the formation of the CBrI$_{2}$⁺/Br⁻ ion pair in electron collisions with free CBr$_{2}$I$_{2}$ molecules was studied in r2SCAN-D4//ωB97X-D3(BJ) (remark: not checked against measurements), where its thermochemical reaction threshold ΔE(0 K) equals 6.23 eV.

Within B2GP-PLYP-D3(BJ)//ωB97X-D3(BJ), the gas-phase dissociative electron attachment e⁻ + BeO → Be + O⁻ (remark: not checked against measurements) is found to have a thermochemical reaction threshold ΔE(0 K) of 3.18 eV.